First-principles data

We ran PET-OMAD-S (machine-learned potential) on the (110) facet of tetragonal In$_{8}$Se (I4/mmm, #139) (film thickness 16.0 Å) and found that its surface energy per unit area is 0.35 J/m^2.
We ran LDA on the (100) surface of Hf2PdCu2 (P4/mbm) (13.6 Å film) (remark: doubtful: it includes the strain energy of another functional's geometry) and found that its surface energy per unit area is 2.20 J/m^2.
When rhombohedral Yb$_{9}$Si$_{14}$Ge (R3, #146) is calculated with optB88-vdW, the density of states N(E) averaged over approximately E$_{F}$ ± 0.4 eV is 0.381 states/eV per atom.
When triclinic Al$_{3}$InB$_{2}$As$_{6}$ (P1, #1) is calculated with AM05, the computed HOMO-LUMO gap is 0.026 eV.
When O$_\text{i}^{0}$ in monoclinic Al$_{3}$In$_{4}$Sb$_{7}$ (Cm, #8) (42-site supercell, all Δμ = 0 relative to the elemental phases) is calculated with BLYP (remark: doubtful: it includes the strain energy of another functional's geometry), the energy of formation is -2.12 eV.
We ran PBEsol on orthorhombic Ag$_{2}$SrGeS$_{4}$ (I222, #23) and found that its median photon energy of the optical transitions is 4.957 eV.
We ran PBEsol on Sc4RuPd3 (P4/mmm) and found that its K$_{0}$ is 132 GPa.
When the (11-20) facet of trigonal SrBaLi$_{2}$Sb$_{2}$ (P-3m1, #164) (film thickness 12.1 Å) is calculated with HISS (remark: doubtful: it includes the strain energy of another functional's geometry), the surface energy per unit area is 0.63 J/m^2.
When the (100) facet of monoclinic VZr$_{2}$N$_{2}$ (C2/m, #12) (film thickness 9.0 Å) is calculated with HSE06 (remark: doubtful: differences from other cells or methods may come from unequal k-meshes, smearings or other settings), the maximum local spin moment is 2.403 Bohr magnetons.
When Lu2SnGeO7 (Imma) is calculated with PBEsol, the formation energy from the elements is -2.68 eV/atom.
We ran PBEsol on Pb$_\text{Sc}$ (site 4 of 4) in monoclinic AlSc$_{4}$YN$_{6}$ (Pm, #6) (1 of 16 replaced) (remark: doubtful: it relaxed to a cell whose proportions differ from the given one's by over 8%) and found that its substitutional energy is 6.92 eV.
When Y2NiAl4Si2 (I4/mmm) is calculated with PBEsol, the single-crystal elastic constant C44 is 63.37 GPa, the ν$_{VRH}$ is 0.218, the longitudinal wave speed c$_{L}$ in a polycrystal is 6.823 km s⁻¹, the speed of sound (shear waves, polycrystal) is 4.099 km s⁻¹ and the θ$_{D}$ from elastic constants is 518.8 K.
We ran r2SCAN+rVV10 on the (11-20) facet of trigonal MoCrCN (P-3m1, #164) (film thickness 5.5 Å) (remark: doubtful: differences from other cells or methods may come from unequal k-meshes, smearings or other settings) and found that its maximum local spin moment is 2.009 Bohr magnetons.
We ran WC on a (110) slab of BAs (boron arsenide) (t ≈ 12 Å, outermost As atoms replaced with Sb) and found that its density of states N(E) averaged over approximately E$_{F}$ ± 0.2 eV is 0.062 states/eV per atom.
When a neutral Cd vacancy (next to 4 Te) in Cd3Zn5S2Te6 (Cm) (32-atom cell, from the pure elements) is calculated with r²SCAN (remark: doubtful), the energy of formation is 2.23 eV.
When orthorhombic Al$_{2}$CoTeO$_{8}$ (Cmmm, #65) is calculated with HSE06, the maximum local spin moment is 0.818 Bohr magnetons.